{"compound": "Al(111) with no preadsorbed species", "system": "band of the Mo-O stretch of O bonded to Al and Mo (one mode per cell) at the reacting site after the step MoO2Cl2 → MoOCl2* + O*, 1.1 nm² surface cell", "method": "rev-vdW-DF2", "remark": "not checked against measurements; the product may have lower forms", "infrared intensity (per cell, field normal to the surface) [km/mol]": 14}
{"compound": "Al(CH2CHCH2)(C2H5) on Al-terminated NiAl(100)", "method": "r²SCAN+rVV10//rev-vdW-DF2", "remark": "the same calculation in rev-vdW-DF2 missed its lab check; some starts fell apart, so it may be short-lived", "formation energy (against Al(s), CH4(g) and H2(g)) [eV]": 2.61}